First-principles data

According to r2SCAN, CoNi2H2 (P-3m1, #164) (species: H2, start: crystal) has a mass that it can give off as H2 of 1.13 %.